{"formula": "MoTlBr₅", "sg": "P1̄, triclinic", "xc": "r²SCAN+U+rVV10", "electron effective mass for density of states calculations [m0]": 0.90, "CB effective density of states at 300 K [cm^-3]": 2.2e+19, "energy of the next same-spin conduction band above the lowest conduction band [eV]": 0.08, "separation between the spin-up and spin-down conduction band minima [eV]": 1.72, "effective mass of a hole (m*h) [m0]": 2.6, "hole DOS mass mdh [m0]": 2.6}